## the gas-phase reaction TaF5 → TaF4 + F
a collision-limit estimate on ωB97M-V//PBE0-D3(BJ) with Lindemann falloff results
remark: not checked against measurements
log10 of an upper bound on the rate constant in s⁻¹ (300 °C, in 100 Pa of N2): -34.5

## TiO2 (anatase, 8 f.u.) with Ti partially replaced by 1 La and 1 Sb, lowest arrangement found, stress-free, space group P1, the ideal anatase cell's axes a ≤ b, single domain at 0 K and fixed strain
r2SCAN+rVV10 with PBEsol's Born charges and ε∞ results
remark: this method missed its lab check; a very soft mode makes the permittivity uncertain along one axis; the cell is polar, so this may be a frozen ferroelectric's response
mean static permittivity: 44.1
static permittivity along a: 25.6
static permittivity along b: 85.3
static permittivity along c: 21.3

## amorphous InGaZnO4 quenched at 3 K/ps, Zn atom (bonded to 4 O; 3.51 Å from the defect) at an O vacancy (charge +2; the missing O was bonded to 1 In and 2 Ga; nearest metals Ga at 2.4 Å, Zn at 2.7 Å, Ga at 2.7 Å, In at 2.8 Å and Zn at 2.8 Å)
r²SCAN results
remark: such values missed their lab check; a learned potential made the glass
quadrupole coupling C_Q of ⁶⁷Zn: -25.2 MHz
field-gradient asymmetry η: 0.26

## gaseous GeH3(OH), name: hydroxygermane
PBE0-D3(BJ)//ωB97X-D3(BJ) results
remark: not checked against measurements
vertical ionization energy: 10.83 eV
adiabatic ionization energy: 10.46 eV

## bare Si(100), with buckled dimers (p(2×2)) versus amorphous Si2N2O with 1.7 NH2, 3.4 OH and 3.4 NH per nm², initial uptake of SiCl4 with no inhibitor, precursor at 10 Pa
transition-state theory on optB88-vdW//r2SCAN+rVV10 (no better than guessing on published processes) results
remark: r2SCAN+rVV10 missed its lab check on sticking probabilities; first steps on ideal surfaces, not a film's selectivity; one patch of a glass that a learned potential made; the slab has a lower form; this approach missed its lab check on selectivity; uptake on bare Si may be too low
log10 of the uptake rate on bare Si over that on Si2N2O (400 °C): 2.4
log10 of the uptake rate on bare Si over that on Si2N2O (500 °C): 2.2
log10 of the uptake rate on bare Si over that on Si2N2O (600 °C): 1.3

## amorphous In-Ga-Zn oxide (In:Ga:Zn = 2:2:1), O atom (bonded to 3 In and 1 Ga at 1.93 to 2.29 Å), defect-free, quenched sample 1
HSE06 on r2SCAN geometries results
remark: such values missed their lab check; a learned potential made the glass
quadrupole coupling C_Q of ¹⁷O: 3.10 MHz

## Al(CH3)3Br on Al-terminated Al3Ta(110)
rev-vdW-DF2 results
net Bader charge on the adsorbate: -0.86 e
work function change on adsorption (one adsorbate per 1.4 nm²): 0.61 eV
highest harmonic wavenumber of the adsorbate: 3019 cm-1

## two-atom system of uncharged Br and Rh in free space, lowest electronic state found, relative to the separate atoms
scalar-relativistic LDA results
remark: not checked against measurements
interaction energy (0.3 Å apart): 9642.8 eV
interaction energy (0.45 Å apart): 3253.2 eV
interaction energy (0.5 Å apart): 2312.3 eV
interaction energy (0.6 Å apart): 1256.3 eV
interaction energy (0.7 Å apart): 742.4 eV
interaction energy (0.8 Å apart): 457.5 eV

## the gas-phase dissociation Ni(CO)2(NCMe) → Ni(CO)(NCMe) + CO, NCMe: acetonitrile
B2GP-PLYP-D3(BJ)//ωB97X-D3(BJ) results
remark: not checked against measurements
bond dissociation energy at 0 K: 1.49 eV

## reaction Br2* → 2 Br* on Al-terminated γ-TiAl(110)
harmonic transition-state theory on rev-vdW-DF2 results
remark: this method missed its lab check on barriers; no saddle, as the path falls straight to the products; a reactant or product has no intact minimum
log10 of the backward rate constant in s⁻¹ (300 °C, per site at unit coverages): 5.5

## TiRh3 intermetallic (space group Pm-3m, #221)
PBEsol results
remark: not checked against measurements
Fermi surface area summed over both spins: 44.5 Å⁻²
mean Fermi velocity: 5.33 ×10⁵ m/s
density of states at the Fermi level: 0.857 states/(eV atom)

## MoF6 precursor or gas species adsorbed on hydroxylated anatase TiO2(001), terminal OH site density 4.7/nm², coverage 0.78 per nm², intact
r2SCAN+rVV10 results
remark: not checked against measurements; the real surface's reconstruction is left out; at best metastable, as a reacted form is lower in r2SCAN+rVV10
adsorption energy (negative if bound): -1.32 eV

## tetragonal (P42/nmc) Hf0.5Zr0.5O2 with La on 12.5% of the cation sites and compensating vacancies on 3.12% of the O sites, clamped to the polar phase's (001) plane at -2% biaxial strain, in its own lowest orientation, one quasi-random Hf14Zr14La4O62 cell
LDA results
remark: not checked against measurements; the tetragonal cell is distorted, and is tetragonal only on average
mean optical permittivity: 5.29

## amorphous SiO2 film surface with an areal OH density of 4.1/nm², bis(ethylcyclopentadienyl)ruthenium adsorbed on a full inhibitor layer of HCOOH (bound by HCOOH + OH* → CHO2* + H2O; 4.1 per nm²), 1.45 nm² cell, gas at 10 Pa
transition-state theory on r2SCAN+rVV10 results
remark: not checked against measurements; one patch of a glass that a learned potential made; the slab has a lower form; with estimated vibrations
log10 of the equilibrium fractional coverage by the intact molecule, ignoring reactions (250 °C): -6.8

## gaseous V(acac)2O, from the crystal with space group P-1, 2 formula units per primitive cell
r2SCAN on an unrelaxed geometry taken from a crystal results
energy of the S = 3/2 state relative to the S = 1/2 state: 285 kJ/mol

## reaction in which peroxyacetic acid oxidizes the Ge–Si bond of Ge(OSiH3)3-SiH3, a molecular model of SiGe underneath its native oxide, in water, 3 further explicit waters, etchant at 1 mol/L, multistep oxidation
r2SCAN-D4/SMD//B3LYP-D4 results
remark: this method missed its lab check; no saddle was found, so a constrained structure stands in for it
Gibbs energy of the first transition state relative to the separated reactants (Si-O forms, 25 °C): 38.3 kJ/mol

## Cl occupying the oxygen site in amorphous 1:4:1 In-Ga-Zn oxide, charge +1, as a chloride ion, with Cl bonded to Ga at 2.19 Å, Ga at 2.58 Å, Zn at 2.67 Å
r²SCAN results
remark: a learned potential made the glass
highest harmonic wavenumber of the defect's atoms, with the host held: 329 cm-1
Bader charge of that Cl: -0.64 e

## freestanding monolayer h-BN with CO at the N site
r2SCAN+rVV10 results
remark: such values missed their lab check
transition level above valence band (+1/0): -0.26 eV
transition level relative to the vacuum level (+1/0): -6.30 eV
transition level above valence band (0/-1): 2.74 eV
transition level relative to the vacuum level (0/-1): -3.30 eV

## O2 adsorbed on bare Al(111), coverage 0.91 per nm², reacted: split into 2 × O (on Al), 1 O-O bond opened
RPBE results
shortest bond from adsorbate O to surface Al: 1.86 Å

## a-HfO2 surface covered with fluorine at 6.7 atoms/nm², reaction F* + BuSH → SBu* + HF (BuSH = butanethiol), 1.19 nm² cell
rev-vdW-DF2//r2SCAN+rVV10 results
remark: r2SCAN+rVV10 missed its lab check on barriers; includes a rearrangement of the surface; one patch of a glass that a learned potential made; the slab has a lower form
activation barrier (from the adsorbed state): 1.47 eV

## free-standing Hf0.5Zr0.5O2 slab (parent phase: monoclinic P21/c, orientation: (001), cation layers: 2), Hf and Zr in alternate planes, bare
LDA on r2SCAN+rVV10 geometries results
remark: not checked against measurements; it may have no barrier to the lower form; only metastable
surface energy (mean of both faces): 2.07 J/m2
energy relative to the bulk monoclinic (P21/c) phase: 1720.7 meV per cation
magnitude of the difference between its faces' vacuum levels: 0.12 eV

## bare Co(0001) surface, (dimethylamino)trimethylsilane adsorbed, 0.84 nm² cell
rev-vdW-DF2//r2SCAN+rVV10 results
remark: this method missed its lab check on desorption
molecular adsorption energy (negative if bound): -0.84 eV

## bare Pt(111) surface, etch step SF6(g) → 3 F (each on 1 Pt) + SF3 (near the surface, with no covalent bond to it), where the SF3 is held as a cation (SF6 breaking its S-F bond), 1.07 nm² cell
transition-state theory on r2SCAN+rVV10 results
remark: not checked against measurements; a structure isn't fully relaxed; its electronic state is in doubt
log10 of the rate of crossing the barrier in s⁻¹ (from the gas at 1 Torr, per free site, 25 °C): -10.2
log10 of the rate of crossing the barrier in s⁻¹ (from the gas at 1 Torr, per free site, 250 °C): -3.7
log10 of the rate of crossing the barrier in s⁻¹ (from the gas at 1 Torr, per free site, 600 °C): 0.0
log10 of the rate constant of crossing the barrier in s⁻¹ (from the adsorbed state, 25 °C): -4.7
log10 of the rate constant of crossing the barrier in s⁻¹ (from the adsorbed state, 250 °C): 3.6
log10 of the rate constant of crossing the barrier in s⁻¹ (from the adsorbed state, 600 °C): 8.1

## AlO(a) → Al(a) + O(a) dissociation step on the Mo(321) facet
rev-vdW-DF2 results
remark: this method missed its lab check
activation barrier from the adsorbed reactant: 0.75 eV